formula & space group & system & method & remark & calculated band gap [eV] \\
\hline
Al3Mo2Cu & P4/mmm & +2% biaxial strain in the (001) plane, other dimensions held & PBEsol & - & 0.00 \\
CSi$_{5}$ & R32 & (0001) biaxial strain, ε = +1% & N12 & doubtful: the gap is so narrow that the bands may be crossed or inverted & 0.07 \\